zirconium manganese germanide Zr₂MnGe₂ (P4/mbm, no. 127), (201) surface by r2SCAN -> specific surface energy 1.54 J m-2